Computed values

*C2H6 → *C2H5 + *H on Al3Ta(110) (Al-terminated); harmonic transition-state theory on RPBE//rev-vdW-DF2; log10 of the rate constant of the forward reaction in s⁻¹ at 200 °C -6.4; log10 of the rate constant of the forward reaction in s⁻¹ at 300 °C -3.3; log10 of the rate constant of the forward reaction in s⁻¹ at 400 °C -1.1; log10(k_rev/s⁻¹) at 300 °C, per site at unit coverages 3.4; log10 of the reactive sticking probability at 300 °C -18.0
the reaction MoOBr2* → MoOBr* + Br* on Si-terminated Mo3Si(110); harmonic transition-state theory on r2SCAN+rVV10//rev-vdW-DF2 (remark: the same calculation in rev-vdW-DF2 missed its lab check on barriers); log10 of the rate constant of the forward reaction in s⁻¹ at 200 °C 10.5; log10 of the rate constant of the forward reaction in s⁻¹ at 300 °C 10.9; log10 of the rate constant of the forward reaction in s⁻¹ at 400 °C 11.2; log10(k_rev/s⁻¹) at 300 °C, per site at unit coverages 11.3
dissociation step *NH2NH → *NH2 + *NH on the (321) facet of Mo; harmonic transition-state theory on optB88-vdW//rev-vdW-DF2 (remark: the same calculation in rev-vdW-DF2 missed its lab check on barriers); log10 of the rate constant of the forward reaction in s⁻¹ at 200 °C 9.8; log10 of the rate constant of the forward reaction in s⁻¹ at 300 °C 10.5; log10 of the rate constant of the forward reaction in s⁻¹ at 400 °C 11.0; log10(k_rev/s⁻¹) at 300 °C, per site at unit coverages -15.0
the reaction RuCl4* + Si* → RuCl3* + SiCl* on Ru/Si-terminated CsCl-type RuSi(110); harmonic transition-state theory on RPBE//rev-vdW-DF2 (remark: the barrier may be too low, as DFT didn't follow the whole path); log10 k_fwd (s⁻¹ per site, unit coverages) at 200 °C 8.0; log10 k_fwd (s⁻¹ per site, unit coverages) at 300 °C 8.8; log10 k_fwd (s⁻¹ per site, unit coverages) at 400 °C 9.4; log10(k_rev/s⁻¹) at 300 °C, per site at unit coverages -2.7
CCCCC dissociation into CCC and C2 on the Al-terminated (110) surface of γ-TiAl; harmonic transition-state theory on r2SCAN+rVV10//rev-vdW-DF2 (remark: the same calculation in rev-vdW-DF2 missed its lab check on barriers; the saddle has no imaginary mode on a rigid slab; the barrier may be too low, as DFT didn't follow the whole path; the slab's lower magnetic state isn't used); log10 of the rate constant of the forward reaction in s⁻¹ at 200 °C -0.8; log10 of the rate constant of the forward reaction in s⁻¹ at 300 °C 1.7; log10 of the rate constant of the forward reaction in s⁻¹ at 400 °C 3.4; log10(k_rev/s⁻¹) at 300 °C, per site at unit coverages 2.3
reaction of adsorbed NH3 with adsorbed Cl to form adsorbed NH2 and adsorbed HCl on the Si-terminated (112) surface of MoSi2 in the tetragonal structure; harmonic transition-state theory on RPBE//rev-vdW-DF2 (remark: a lower minimum lies just before the saddle); log10 k_fwd (s⁻¹ per site, unit coverages) at 200 °C 3.1; log10 k_fwd (s⁻¹ per site, unit coverages) at 300 °C 5.1; log10 k_fwd (s⁻¹ per site, unit coverages) at 400 °C 6.5
splitting of Ir(CO)2* into Ir(CO)* + CO* on the mixed aluminum/iridium-terminated IrAl(110) surface; harmonic transition-state theory on r2SCAN+rVV10//rev-vdW-DF2 (remark: the same calculation in rev-vdW-DF2 missed its lab check on barriers; an earlier saddle may be higher); log10 of the rate constant of the forward reaction in s⁻¹ at 200 °C 6.9; log10 of the rate constant of the forward reaction in s⁻¹ at 300 °C 7.8; log10 of the rate constant of the forward reaction in s⁻¹ at 400 °C 8.5; log10(k_rev/s⁻¹) at 300 °C, per site at unit coverages 8.0
reaction N2* → 2 N* on Al-terminated Al3Ti(110); harmonic transition-state theory on rev-vdW-DF2 (remark: this method missed its lab check on barriers); log10 of the rate constant of the forward reaction in s⁻¹ at 200 °C 10.3; log10 of the rate constant of the forward reaction in s⁻¹ at 300 °C 10.8; log10 of the rate constant of the forward reaction in s⁻¹ at 400 °C 11.2; log10(k_rev/s⁻¹) at 300 °C, per site at unit coverages -6.3; log10 of the reactive sticking probability at 300 °C -0.2